First-principles data

Q: What does DFT (r2SCAN) give for the barium rhodium hydride Ba3Rh2H12 in No. 164?
A: The electric field gradient (EFG) V_zz at rhodium nuclei is -0.57 ×10²¹ V/m² and the Rh quadrupolar asymmetry parameter η_Q is 0.00.

Q: What does DFT (r2SCAN) give for NbWFe4 intermetallic in No. 164?
A: The electric field gradient (EFG) V_zz at niobium nuclei is -2.81 ×10²¹ V/m², the Nb quadrupolar asymmetry parameter η_Q is 0.00, the magnitude of e²qQ/h at the Nb site is 21.7 MHz, the highest NQR transition frequency for Nb is 3.62 MHz, the electric field gradient (EFG) V_zz at tungsten nuclei is -1.37 ×10²¹ V/m² and the W quadrupolar asymmetry parameter η_Q is 0.00.

Q: What does r2SCAN+rVV10 give for GeTeSe in No. 71?
A: The electric field gradient (EFG) V_zz at germanium nuclei is 2.38 ×10²¹ V/m², the Ge quadrupolar asymmetry parameter η_Q is 0.69, the magnitude of e²qQ/h at the Ge site is 11.3 MHz, the highest NQR transition frequency for Ge is 1.81 MHz, the electric field gradient (EFG) V_zz at tellurium nuclei is -59.4 ×10²¹ V/m² and the Te quadrupolar asymmetry parameter η_Q is 0.45.

Task: estimate the r2SCAN+rVV10 result for the rubidium sodium bismuth chloride RbNa2BiCl6 in No. 146.
Answer: electric field gradient (EFG) V_zz at rubidium nuclei 2.64 ×10²¹ V/m², Rb quadrupolar asymmetry parameter η_Q 0.00, magnitude of e²qQ/h at the Rb site 8.53 MHz, highest NQR transition frequency for Rb 4.27 MHz, electric field gradient (EFG) V_zz at bismuth nuclei -4.10 ×10²¹ V/m² and Bi quadrupolar asymmetry parameter η_Q 0.00

Task: estimate the r2SCAN+rVV10 result for In3SbS2 in No. 31.
Answer: electric field gradient (EFG) V_zz at antimony nuclei 13.0 ×10²¹ V/m², Sb quadrupolar asymmetry parameter η_Q 0.00, magnitude of e²qQ/h at the Sb site 171 MHz and highest NQR transition frequency for Sb 51.3 MHz

Q: What does DFT (r2SCAN) give for CrCuAl2 intermetallic in No. 123?
A: The electric field gradient (EFG) V_zz at chromium nuclei is -0.81 ×10²¹ V/m², the Cr quadrupolar asymmetry parameter η_Q is 0.00, the magnitude of e²qQ/h at the Cr site is 2.93 MHz, the highest NQR transition frequency for Cr is 1.46 MHz, the electric field gradient (EFG) V_zz at copper nuclei is 4.97 ×10²¹ V/m² and the Cu quadrupolar asymmetry parameter η_Q is 0.00.

Task: estimate the DFT (r2SCAN) result for the zirconium ruthenium phosphide Zr4Ru7P6 in No. 229.
Answer: electric field gradient (EFG) V_zz at zirconium nuclei 18.2 ×10²¹ V/m², Zr quadrupolar asymmetry parameter η_Q 0.00, magnitude of e²qQ/h at the Zr site 77.6 MHz, highest NQR transition frequency for Zr 23.3 MHz, electric field gradient (EFG) V_zz at phosphorus nuclei 1.05 ×10²¹ V/m² and P quadrupolar asymmetry parameter η_Q 0.00

Task: estimate the r2SCAN+U+rVV10 result for the francium lithium molybdenum iodide Fr2LiMoI6 in No. 225.
Answer: electric field gradient (EFG) V_zz at francium nuclei 0.015 ×10²¹ V/m², Fr quadrupolar asymmetry parameter η_Q 0.00, electric field gradient (EFG) V_zz at lithium nuclei 0.00 ×10²¹ V/m², electric field gradient (EFG) V_zz at molybdenum nuclei -0.017 ×10²¹ V/m², Mo quadrupolar asymmetry parameter η_Q 0.00 and magnitude of e²qQ/h at the Mo site 0.0090 MHz

Q: What does DFT (r2SCAN) give for Rb3Ca2Cl2F5 in No. 139?
A: The electric field gradient (EFG) V_zz at calcium nuclei is 0.99 ×10²¹ V/m², the Ca quadrupolar asymmetry parameter η_Q is 0.00, the magnitude of e²qQ/h at the Ca site is 0.976 MHz, the highest NQR transition frequency for Ca is 0.209 MHz, the electric field gradient (EFG) V_zz at chlorine nuclei is 1.70 ×10²¹ V/m² and the Cl quadrupolar asymmetry parameter η_Q is 0.00.

Q: What does r2SCAN+rVV10 give for the zirconium tin chloride ZrSnCl6 in No. 163?
A: The electric field gradient (EFG) V_zz at zirconium nuclei is 0.68 ×10²¹ V/m², the Zr quadrupolar asymmetry parameter η_Q is 0.00, the magnitude of e²qQ/h at the Zr site is 2.88 MHz, the highest NQR transition frequency for Zr is 0.865 MHz, the electric field gradient (EFG) V_zz at tin nuclei is 2.40 ×10²¹ V/m² and the Sn quadrupolar asymmetry parameter η_Q is 0.00.

Q: What does DFT (r2SCAN) give for RuRhAl2 in P4/mmm?
A: The electric field gradient (EFG) V_zz at aluminum nuclei is 0.09 ×10²¹ V/m², the Al quadrupolar asymmetry parameter η_Q is 0.00, the magnitude of e²qQ/h at the Al site is 0.336 MHz and the highest NQR transition frequency for Al is 0.101 MHz.

Task: estimate the r2SCAN+rVV10 result for C14H16FeN2O6 in No. 14.
Answer: electric field gradient (EFG) V_zz at nitrogen nuclei -7.27 ×10²¹ V/m², N quadrupolar asymmetry parameter η_Q 0.21, magnitude of e²qQ/h at the N site 3.59 MHz, highest NQR transition frequency for N 2.88 MHz, electric field gradient (EFG) V_zz at iron nuclei 18.5 ×10²¹ V/m² and Fe quadrupolar asymmetry parameter η_Q 0.26